[r2SCAN and HSE06] PuCl3 (P63/m): static dielectric constant κ = 9.6
[r²SCAN] Ti2O(PO4)2 (P-1), temperature: 300 K: four-phonon share of heat-carrying phonon scattering in per cent = 9, coherences' conductivity κ_C as a percentage of total lattice thermal conductivity = 13